Computed values

diamond-cubic Ge, point defect S_Ge, in its lowest form at each charge by HSE06 -> (2+/+) level relative to the valence band maximum 0.23 eV, rate of change with pressure of ET − EV for the (+2/+1) level 8 meV/GPa, pressure coefficient of EC − ε(+2/+1) 43 meV/GPa [experiment: Ge (Fd-3m): defect level below the conduction band = 590 meV (for S, double donor, singly ionised state D+ (+/++), substitutional)]
diamond cubic Si (Fd-3m), interstitial Si, net spin 1 μB at charge +1 and 0 μB at charge 0, in a metastable form at charge +1 by HISS (remark: one charge is never the lowest (negative U); this method missed its lab check) -> (+/0) level relative to the valence band maximum 0.55 eV, (+/0) level's depth below the conduction band minimum 0.87 eV
hafnon (HfSiO₄), point defect Be_Si by HSE06 (remark: the host's gap may be too narrow) -> (0/-) level relative to the valence band maximum 1.23 eV, (0/-) level's depth below the conduction band minimum 6.01 eV, (-/2-) level relative to the valence band maximum 1.71 eV, (-/2-) level's depth below the conduction band minimum 5.54 eV
3C-SiC, point defect Mg_Si, net spin 2 μB at charge 0 and 1 μB at charge -1 by HISS (remark: this method missed its lab check) -> (0/-) level relative to the valence band maximum 1.04 eV, (0/-) level's depth below the conduction band minimum 1.71 eV
Al₃InP₄ (P4̄3m), point defect K_In, an ordered alloy by r2SCAN with HSE06 band edges (remark: the host's gap may be too narrow) -> (+/0) level relative to the valence band maximum 0.67 eV, (+/0) level's depth below the conduction band minimum 1.74 eV
monoclinic ZrO₂ (P2₁/c), Nb_Zr–Y_Zr complex, in its lowest form at each charge by DD-r2SCAN (remark: not checked against measurements) -> (+/0) level relative to the valence band maximum 0.77 eV, rate of change with pressure of ET − EV for the (+1/0) level 1 meV/GPa, pressure coefficient of EC − ε(+1/0) 1 meV/GPa
single Sc atom adsorbed on a suspended 2H-MoSe₂ monolayer by rev-vdW-DF2 (remark: the same atoms are lower as another defect; such values missed their lab check) -> (+/0) level relative to the valence band maximum 0.81 eV, (+/0) level's depth below the conduction band minimum 0.68 eV, (+1/0) charge transition level relative to the vacuum level -4.72 eV, (0/-) level relative to the valence band maximum 1.53 eV, (0/-) level's depth below the conduction band minimum -0.04 eV, (0/-1) charge transition level relative to the vacuum level -4.00 eV
w-AlN, Hf_Al–Si_Al complex, in its lowest form at each charge by r2SCAN (remark: not checked against measurements) -> (+/0) level relative to the valence band maximum 4.05 eV, rate of change with pressure of ET − EV for the (+1/0) level 15 meV/GPa, pressure coefficient of EC − ε(+1/0) 27 meV/GPa
zinc-blende GaAs (F-43m), O on As's site next to a vacancy of As, net spin 0 μB at charge 0 and 1 μB at charge -1 by HISS (remark: one charge is never the lowest (negative U); the same atoms are lower as another defect; this method missed its lab check) -> (0/-) level relative to the valence band maximum 1.45 eV, (0/-) level's depth below the conduction band minimum 0.27 eV
Si₂CN₄ (Aea2), point defect Bᵢ by G0W0 from r2SCAN + r2SCAN relaxation energies (remark: a lower state may be missing; a charge may not be stable; the host's gap may be too narrow; not converged with the cell's size; not checked against measurements) -> (+/0) level relative to the valence band maximum 3.97 eV, (0/-) level relative to the valence band maximum 3.84 eV
tetragonal TiBaO₃, point defect Ir_Ba by G0W0 from r2SCAN + r2SCAN relaxation energies (remark: the perfect host is probably unstable at 0 K; spin-orbit coupling matters here, and is left out; less sure for a partly filled d or f shell; a charge may not be stable; the host's gap is unsure; a doubtful quasiparticle; not converged with the cell's size; not checked against measurements) -> (2+/+) level relative to the valence band maximum 1.15 eV
Pt interstitial impurity inside a free-standing trigonal-prismatic (2H) MoTe₂ monolayer by dielectric-dependent range-separated hybrid r2SCAN (remark: the defect holds the carrier little better than the perfect sheet does; such values missed their lab check) -> (-/2-) level relative to the valence band maximum 1.98 eV, (-/2-) level's depth below the conduction band minimum -0.07 eV, (-1/-2) charge transition level relative to the vacuum level -3.42 eV
monoclinic HfO2 (P21/c), F on O's site next to In on Hf's site, on the O site with 3 Hf neighbours at a mean 2.08 Å, net spin 1 μB at charge -1 and 0 μB at charge -2 by HISS (remark: one charge is never the lowest (negative U); it has rearranged away from the named sites; this method missed its lab check) -> (-/2-) level relative to the valence band maximum 5.32 eV, (-/2-) level's depth below the conduction band minimum 1.26 eV
rutile GeO₂, point defect Cd_Ge, net spin 1 μB at charge -1 and 0 μB at charge -2 by HISS (remark: this method missed its lab check) -> (-/2-) level relative to the valence band maximum 1.74 eV, (-/2-) level's depth below the conduction band minimum 3.30 eV
BN (F4̄3m), point defect Cr_B, net spin 4 μB at charge -1 and 5 μB at charge -2 by HSE06 -> (-/2-) level relative to the valence band maximum 5.68 eV, (-/2-) level's depth below the conduction band minimum 0.11 eV
cubic La2O3 (Ia-3), Sn on La's site, on the 8a site with 6 O neighbours at a mean 2.45 Å by HSE06 (remark: r2SCAN misplaces the host's 4f levels; the host's gap may be too narrow; this method missed its lab check) -> (+/-) level relative to the valence band maximum 3.22 eV, (+/-) level's depth below the conduction band minimum 1.73 eV, (-/3-) level relative to the valence band maximum 4.58 eV, (-/3-) level's depth below the conduction band minimum 0.37 eV
alpha-Al2O3 (R-3c), C on O's site, net spin 0 μB at charge +4 and 1 μB at charge +3 by HSE06 (remark: it has rearranged away from the named sites; the same atoms are lower as another defect; an unsure charge correction) -> (4+/3+) level relative to the valence band maximum 1.49 eV, (4+/3+) level's depth below the conduction band minimum 6.62 eV
cubic Sc₂O₃, point defect N_O, net spin 1 μB at charge +2 and 0 μB at charge +1 by r2SCAN (remark: this method missed its lab check) -> (2+/+) level relative to the valence band maximum 1.08 eV, (2+/+) level's depth below the conduction band minimum 3.35 eV
wurtzite GaN (P6₃mc), B_Ga–Li_Ga complex, net spin 1 μB at charge +1 and 0 μB at charge 0, in a metastable form at charge 0 by r2SCAN (remark: the same atoms are lower as another defect; the spin is unsure; this method missed its lab check) -> (+/0) level relative to the valence band maximum 0.92 eV, (+/0) level's depth below the conduction band minimum 1.45 eV
rhombohedral perovskite AlLaO₃, point defect Ruᵢ by r2SCAN with HSE06 band edges (remark: a lower state may be missing; less sure for a partly filled d or f shell; r2SCAN misplaces the host's 4f levels; an unsure finite-size correction; the carriers may be the host's own; a charge may not be stable; the host's gap may be too narrow) -> (5+/4+) level relative to the valence band maximum 0.32 eV, (5+/4+) level's depth below the conduction band minimum 5.00 eV
α-Bi₂Te₃, point defect Ruᵢ by r2SCAN+rVV10 with HSE06 band edges (remark: a lower state may be missing; spin-orbit coupling matters here, and is left out; less sure for a partly filled d or f shell; a charge may not be stable; this method missed its lab check) -> (0/2-) level relative to the valence band maximum 0.74 eV, (0/2-) level's depth below the conduction band minimum 0.10 eV
HfZrO4 (Pc), La on Zr's site next to a vacancy of O, on the O site with 1 Hf + 2 Zr neighbours at a mean 2.11 Å, net spin 1 μB at charge -2 and 0 μB at charge -3 by DD-r2SCAN (remark: one charge is never the lowest (negative U)) -> (2-/3-) level relative to the valence band maximum 5.65 eV, (2-/3-) level's depth below the conduction band minimum 0.68 eV
rutile SnO₂, Ga_Sn–Sb_Sn complex, in its lowest form at each charge by DD-r2SCAN (remark: not checked against measurements) -> (+/0) level relative to the valence band maximum 1.00 eV, rate of change with pressure of ET − EV for the (+1/0) level -7 meV/GPa, pressure coefficient of EC − ε(+1/0) 61 meV/GPa